Simulation summary

When Al(CH3CH(CH2)CH3)3 adsorbed on Al/Ni-terminated NiAl(110) precovered with 6.1 Cl per nm² (A = 1.64 nm²) is calculated with optB88-vdW//rev-vdW-DF2 (remark: the same calculation in rev-vdW-DF2 missed its lab check on clean surfaces; the layer rearranges into a higher form than its reference, and a lower one may exist; an adsorbed state may be short-lived; it may split as it lands; the search may have missed a lower arrangement of the layer), the adsorption energy (negative if bound) is -1.31 eV.
When AlI3 on Al/Co-terminated CoAl(110) with 3.3 preadsorbed PF3 per nm² (A = 0.91 nm²) is calculated with optB88-vdW//rev-vdW-DF2 (remark: the same calculation in rev-vdW-DF2 missed its lab check on clean surfaces; an adsorbed state may be short-lived), the adsorption energy (negative if bound) is -2.18 eV.
When cyclo[C(CH2CH3)CH2CH2CH2CH]* on Ir(100) is calculated with r2SCAN+rVV10//rev-vdW-DF2 (remark: the same calculation in rev-vdW-DF2 missed its lab check), the adsorption energy (negative if bound) is -2.16 eV and the formation energy (against CH4(g) and H2(g)) is 4.50 eV.
We ran HSE06-D3//r2SCAN+rVV10 on MoCl5 adsorbed on aminated monoclinic HfO2(001), with 3.8 bridging NH2 and 3.8 bridging OH per nm² (coverage 0.95 per nm², intact) (remark: not checked against measurements; partly dissociated, with a bond stretched by over 18%; the surface is metastable, as it has a lower form) and found that its adsorption energy (negative if bound) is -2.19 eV.
When GaCl3 adsorbed at the bare (-111) face of monoclinic ZrO2 (undissociated, 0.75 molecules/nm²) is calculated with r2SCAN+rVV10 (remark: not checked against measurements; counts from the monomer, though the vapour can be largely dimers), the adsorption energy (negative if bound) is -2.96 eV.
When the H2O2/In0.5Ga0.5As(110) adsorption system with a bare substrate (undissociated, 0.69 molecules/nm²) is calculated with HSE06-D3//r2SCAN+rVV10 (remark: the same calculation in r2SCAN+rVV10 missed its lab check; the alloy is an ordered stand-in; at best metastable, as a reacted form is lower in r2SCAN+rVV10), the adsorption energy (negative if bound) is -0.84 eV.
When WCl5 adsorbate on the clean (111) surface of aluminum (undissociated, 0.91 molecules/nm²) is calculated with r2SCAN+rVV10 (remark: this method missed its lab check), the adsorption energy (negative if bound) is -2.90 eV.
We ran rev-vdW-DF2 on PtCl2(CO)2 adsorbed on Si-terminated PtSi(011) (axes b < a < c) precovered with 3.8 CH3 per nm² (A = 1.58 nm²) (remark: this method missed its lab check on clean surfaces; the layer rearranges into a higher form than its reference, and a lower one may exist; an adsorbed state may be short-lived; it may split as it lands) and found that its adsorption energy (negative if bound) is -0.61 eV.
We ran RPBE//rev-vdW-DF2 on O2 adsorbed on Ru(0001) precovered with 5.9 CO per nm² (1.02 nm² cell) (remark: the same calculation in rev-vdW-DF2 missed its lab check on clean surfaces; an adsorbed state may be short-lived) and found that its adsorption energy (negative if bound) is -1.30 eV.
We ran optB88-vdW//rev-vdW-DF2 on Si2Cl6 adsorbed on the CH3-precovered Si-terminated NbSi2(10-12) surface (6.5 CH3/nm²) (A = 1.53 nm²) (remark: the same calculation in rev-vdW-DF2 missed its lab check on clean surfaces; the surface itself rearranges; may include a further rebuilding of the surface) and found that its adsorption energy (negative if bound) is -0.70 eV and its change in adsorption energy from the clean surface (positive if weaker) is -0.02 eV.
When Si2H6 adsorbed on Co/Si-terminated CoSi(100) precovered with 4.3 PF3 per nm² (1.17 nm² cell) is calculated with rev-vdW-DF2 (remark: this method missed its lab check on clean surfaces), the adsorption energy (negative if bound) is -1.12 eV.
We ran optB88-vdW//rev-vdW-DF2 on cyclic CH(CH3)CH2CH2CH2CH2 adsorbed on the Si-terminated HfSi(210) surface (lattice parameters b < c < a) (remark: the same calculation in rev-vdW-DF2 missed its lab check) and found that its adsorption energy (negative if bound) is -0.76 eV and its formation energy (against CH4(g) and H2(g)) is 3.26 eV.
When Si2Cl6 on the Si-terminated CoSi2(111) surface with a precoverage of 3.4 Cp per nm² (A = 1.49 nm²) is calculated with r2SCAN+rVV10//rev-vdW-DF2 (remark: the same calculation in rev-vdW-DF2 missed its lab check on clean surfaces; the search may have missed a lower arrangement of the layer), the adsorption energy (negative if bound) is -0.62 eV.
We ran r2SCAN+rVV10 on the GeH4/GaAs(110) adsorption system with a bare substrate (undissociated, 0.74 molecules/nm²) (remark: this method missed its lab check) and found that its adsorption energy (negative if bound) is -0.37 eV.
We ran r2SCAN+rVV10//rev-vdW-DF2 on H2 on the (211) surface of rhodium precovered with 5.6 chlorine atoms per nm² (A = 1.07 nm²) (remark: the same calculation in rev-vdW-DF2 missed its lab check on clean surfaces; the slab's lower magnetic state isn't used) and found that its adsorption energy (negative if bound) is -0.44 eV.
When AlEt3 adsorbed on GaN(0001), with OH on three in four of the top Ga atoms and H2O on the rest (undissociated, 0.95 molecules/nm²) is calculated with r2SCAN+rVV10 (remark: not checked against measurements; the slab has an unscreened polarization field; counts from the monomer, though the vapour can be largely dimers; the surface is metastable, as it has a lower form; at best metastable, as a reacted form is lower in r2SCAN+rVV10), the adsorption energy (negative if bound) is -1.34 eV.
When atomic I adsorbed on Ni/Si-terminated NiSi(111) precovered with 1.3 iPr-amd per nm² (1.54 nm² cell, iPr-amd: N,N'-diisopropylacetamidinate) is calculated with RPBE//rev-vdW-DF2 (remark: the same calculation in rev-vdW-DF2 missed its lab check on clean surfaces; the layer rearranges into a higher form than its reference, and a lower one may exist), the adsorption energy (negative if bound) is -1.71 eV.
When HCl* on Al-terminated Ni2Al3(10-11) is calculated with r2SCAN+rVV10//rev-vdW-DF2 (remark: the same calculation in rev-vdW-DF2 missed its lab check; some starts fell apart, so it may be short-lived), the adsorption energy (negative if bound) is -0.29 eV.
We ran r2SCAN+rVV10//rev-vdW-DF2 on SiH3Cl on Ni-terminated δ-Ni2Si(100) (b < a < c setting) with 2.9 PF3 nm⁻² preadsorbed (A = 1.05 nm²) (remark: the same calculation in rev-vdW-DF2 missed its lab check on clean surfaces; an adsorbed state may be short-lived; it may split as it lands) and found that its adsorption energy (negative if bound) is -1.83 eV and its change in adsorption energy from the clean surface (positive if weaker) is 0.29 eV.
We ran ωB97M-V//r2SCAN+rVV10 on Ru(EtCp)2 adsorbed on bare β-Si3N4(0001) (coverage 0.67 per nm², intact) (remark: not checked against measurements; partly dissociated, with a bond stretched by over 18%; the surface is metastable, as it has a lower form) and found that its adsorption energy (negative if bound) is -3.42 eV.
We ran rev-vdW-DF2 on Al(CH3)3 on N(CH3)2-precovered Mo(321) (3.6 N(CH3)2/nm²) (A = 1.11 nm²) (remark: this method missed its lab check on clean surfaces; the layer rearranges into a higher form than its reference, and a lower one may exist; an adsorbed state may be short-lived; it may split as it lands) and found that its adsorption energy (negative if bound) is -0.63 eV and its change in adsorption energy from the clean surface (positive if weaker) is 1.84 eV.
We ran r2SCAN+rVV10//rev-vdW-DF2 on TaCl5 adsorbed on the CH3-precovered Al-terminated Al3Ta(110) surface (7.2 CH3/nm²) (A = 1.4 nm²) (remark: the same calculation in rev-vdW-DF2 missed its lab check on clean surfaces; an adsorbed state may be short-lived; the layer has a lower arrangement that the search missed) and found that its adsorption energy (negative if bound) is -0.64 eV.
When Sn(NMe2)4 adsorbed on Si(100)-(2×1), with one F on each dimer atom (undissociated, 0.85 molecules/nm²) is calculated with RPBE-D3//r2SCAN+rVV10 (remark: not checked against measurements; at best metastable, as a reacted form is lower in r2SCAN+rVV10), the adsorption energy (negative if bound) is -0.72 eV.
When the MoO2Cl2/IrO2(110) adsorption system with a bare substrate (undissociated, 0.83 molecules/nm²) is calculated with r2SCAN+rVV10 (remark: this method missed its lab check; the thin slab distorts; at best metastable, as a reacted form is lower in r2SCAN+rVV10), the adsorption energy (negative if bound) is -2.92 eV.